According to DFT (LDA), SnTiTe4 in P2/m (at 1.5 GPa) has a DOS within ~0.2 eV of E_F of 0.553 states/eV per atom.
According to r²SCAN+D3(BJ), Ba5Ga in P4/mmm has a DOS within ~0.2 eV of E_F of 1.402 states/eV per atom.
According to DFT (r2SCAN), TiWCAs in P63mc has a DOS within ~0.2 eV of E_F of 0.395 states/eV per atom.
According to HISS, MgPt5 in Cmmm (-0.75% uniaxial strain along [100]) has a DOS within ~0.2 eV of E_F of 0.465 states/eV per atom.
According to HSEsol, CaMg2PdPt in Cmcm (remark: doubtful) has a DOS within ~0.2 eV of E_F of 0.263 states/eV per atom.
According to r²SCAN+SOC, MoSSe in P21/m has a DOS within ~0.2 eV of E_F of 0.188 states/eV per atom.
At the HISS level, Nb5Fe in Cmmm (on the lattice of V5Fe) shows a DOS within ~0.2 eV of E_F of 0.437 states/eV per atom.
At the DFT (r2SCAN) level, GaCuOS in R-3m shows a DOS within ~0.2 eV of E_F of 0.132 states/eV per atom.
According to DFT-PBEsol, Mg4TiAg in P4/mmm (on the lattice of Mg4ScAg) has a DOS within ~0.2 eV of E_F of 0.688 states/eV per atom, a direction-averaged Drude plasma frequency of 3.939 eV, a free-carrier plasma energy in the ab plane of 4.497 eV, a c-axis unscreened plasma energy of 2.471 eV, a ρ_0λ averaged over transport directions of 15.55 10⁻¹⁶ Ω m² and a bulk resistivity × MFP, basal plane of 12.08 10⁻¹⁶ Ω m².
At the PBEsol+SOC level, ε-Mn4N shows a DOS within ~0.2 eV of E_F of 1.093 states/eV per atom, a maximum local spin moment of 3.651 μ_B and a maximum magnitude of the site-projected orbital moment of 0.003 μ_B. As measured, it has an ordered moment of 3.85 μB (perovskite type, for Mn, Mn(e) site, antiparallel to Mn(f)).
According to DFT (r2SCAN), Ti3NiRh2 in P4/mmm (on the lattice of Ti3IrRh2) has a DOS within ~0.2 eV of E_F of 1.255 states/eV per atom.
According to BEEF-vdW, CaAu2Si in R-3m has a DOS within ~0.2 eV of E_F of 0.400 states/eV per atom and a Fermi-surface average of v_F of 7.869 10⁵ m/s.
According to DFT (r2SCAN), MoPt2 in Immm (-1% uniaxial strain along [010]) has a DOS within ~0.2 eV of E_F of 0.601 states/eV per atom, a Fermi-surface average of v_F of 5.381 10⁵ m/s, a strain-induced change in total energy of 1.267 meV per atom and a tension-positive uniaxial stress of -2.662 GPa.
At the vdW-DF-C09 level, ScNi2P2 in P-3m1 (remark: doubtful: the average over energy may be far from the value at the Fermi level itself, and can even change the other way) shows a DOS within ~0.2 eV of E_F of 0.751 states/eV per atom.
According to vdW-DF3-opt2, ZrAuCl6 in P-1 (-3% biaxial strain in the (010) plane) has a DOS within ~0.2 eV of E_F of 0.575 states/eV per atom, a strain-induced change in total energy of 10.53 meV per atom and a mean in-plane normal stress in the tension-positive convention of -2.324 GPa.
At the hybrid DFT (HSE06) level, MgCu2In in Fm-3m shows a DOS within ~0.2 eV of E_F of 0.171 states/eV per atom and a Fermi-surface average of v_F of 15.80 10⁵ m/s.
According to vdW-DF3-opt1, CaAg3Ge in P4mm has a DOS within ~0.2 eV of E_F of 0.464 states/eV per atom.
According to BEEF-vdW, Mg3TaIr4 in P4/mmm has a DOS within ~0.2 eV of E_F of 0.216 states/eV per atom.
According to DFT (LDA), Au2AgGa in P4/mmm has a DOS within ~0.2 eV of E_F of 0.369 states/eV per atom and a Fermi-surface average of v_F of 9.386 10⁵ m/s.
At the HISS level, IrSi2 in Fm-3m shows a DOS within ~0.2 eV of E_F of 0.265 states/eV per atom and a Fermi-surface average of v_F of 10.45 10⁵ m/s.
According to LAK, Ca2FeCo3Si2P2 in C2 (+1.2% biaxial strain in the (001) plane) has a DOS within ~0.2 eV of E_F of 0.354 states/eV per atom.
At the DFT-PBEsol level, Ta2Ti2GeSi in P4mm shows a DOS within ~0.2 eV of E_F of 0.578 states/eV per atom, a G_VRH of 80.08 GPa, an E_VRH of 209.7 GPa, an elastic modulus C11 of 243.3 GPa, an elastic modulus C12 of 184.1 GPa and an elastic modulus C13 of 110.3 GPa.
At the r²SCAN+SOC level, Ca2PdSn3 in Cm shows a DOS within ~0.2 eV of E_F of 0.372 states/eV per atom.
According to DFT-PBEsol, VIr5 in Cmmm has a DOS within ~0.2 eV of E_F of 0.651 states/eV per atom, a G_VRH of 229.8 GPa, an E_VRH of 569.3 GPa, a Poisson's ratio (Voigt–Reuss–Hill average) of 0.239, a v_L (polycrystal) of 5.741 km s⁻¹ and a S-wave velocity of the polycrystalline material of 3.363 km s⁻¹.